crystal & symmetry & method & Vzz at the Rh nucleus [×10²¹ V/m²] & rhodium electric field gradient (EFG) asymmetry parameter & Vzz at the Ge nucleus [×10²¹ V/m²] & germanium electric field gradient (EFG) asymmetry parameter & Ge quadrupolar coupling magnitude [MHz] & highest nuclear quadrupole resonance frequency of germanium [MHz] \\
\hline
RhMg8Ge2 & #12 & r²SCAN & 4.77 & 0.77 & -1.59 & 0.72 & 7.54 & 1.20 \\